Computed values

monoclinic Ba2 Mo1 O6 Sr1 (#14) by HSE06 → computed least direct gap 3.68 eV